DFT results

- SnNi7 (space group Fm-3m, no. 225), Mn_{Ni} (next to 12 Ni), 1 in 28: MVS electronic DOS in a window of about ±0.4 eV centered on the Fermi energy 1.051 states/eV per atom, degree of spin polarisation around E_F -67.08 %, largest on-site spin moment 3.632 μ_B
- In3ZnBa6Ge4 (space group C2, no. 5): DFT (PBEsol) electronic DOS in a window of about ±0.4 eV centered on the Fermi energy 0.572 states/eV per atom, mixing energy relative to Ba3Zn2Ge2 and Ba3In2Ge2 in the Immm structure 2.914 meV per atom
- AuSrSbSe3 (space group P21/m, no. 11): DFT (r2SCAN) electronic DOS in a window of about ±0.4 eV centered on the Fermi energy 0.081 states/eV per atom
- Co2NiO4 (space group I41/amd, no. 141), neutral v_{O}, 28-atom cell: DFT (PBEsol) electronic DOS in a window of about ±0.4 eV centered on the Fermi energy 0.681 states/eV per atom, degree of spin polarisation around E_F -53.11 %, total magnetization of the cell 7.999 μ_B, largest on-site spin moment 1.244 μ_B
- MoTaS3Se (space group Cm, no. 8): r²SCAN+D3(BJ) electronic DOS in a window of about ±0.4 eV centered on the Fermi energy 0.360 states/eV per atom
- NbTa2VC4 (space group R-3m, no. 166), W_{Nb}, 1 in 4: r²SCAN+rVV10 electronic DOS in a window of about ±0.4 eV centered on the Fermi energy 0.367 states/eV per atom
- Si6CGe5 (space group Pm): r²SCAN+SOC electronic DOS in a window of about ±0.4 eV centered on the Fermi energy 0.060 states/eV per atom
- Rh3MnTi4 (space group P4/mmm, no. 123): DFT (PBEsol) (remark: doubtful: the cells may differ in a second way, such as a distortion that only some of them made, so their differences needn't come from the stated change) electronic DOS in a window of about ±0.4 eV centered on the Fermi energy 0.849 states/eV per atom
- Au3Mg2Ca3 (space group P-31m, no. 162), neutral Ca_{Au}, 48-atom cell: DFT (PBEsol) electronic DOS in a window of about ±0.4 eV centered on the Fermi energy 0.552 states/eV per atom
- Hf3Ge2 (space group P4/mbm), Ca substituting for Hf (4-fold site), 1 in 18: rev-vdW-DF2 electronic DOS in a window of about ±0.4 eV centered on the Fermi energy 0.628 states/eV per atom
- Co2UGe2 (space group Cmmm, no. 65), Si_{Ge} (site 1 of 2), 1 in 12: DFT (PBEsol) electronic DOS in a window of about ±0.4 eV centered on the Fermi energy 1.629 states/eV per atom, degree of spin polarisation around E_F 9.66 %, total magnetization of the cell 8.06 μ_B, largest on-site spin moment 1.441 μ_B
- InPd3 (space group Pm-3m, no. 221): WC electronic DOS in a window of about ±0.4 eV centered on the Fermi energy 0.773 states/eV per atom